Calculated properties

1. F on O's site in amorphous In-Ga-Zn oxide (In:Ga:Zn = 2:1:3), mean over sites: DD-PBE0 (remark: a learned potential made the glass; not checked against measurements; some of the neutral vacancies are shallow in r2SCAN, and may ionise in a larger cell) Fermi level, counted upwards from the conduction band minimum, at which the ion takes two electrons and parts into a neutral O vacancy and a distant ion (charge +1) 0.38 eV
2. substitutional F at the O site in low-density amorphous InGaZnO4 (ρ = 5.53 g/cm³), at an O site originally bonded to Zn at 2.07 Å, In at 2.09 Å, In at 2.15 Å, Zn at 2.17 Å: HISS (remark: a learned potential made the glass; not checked against measurements; one site in one model) Fermi level, counted upwards from the conduction band minimum, at which the ion takes two electrons and parts into a neutral O vacancy and a distant ion (charge +1) -0.16 eV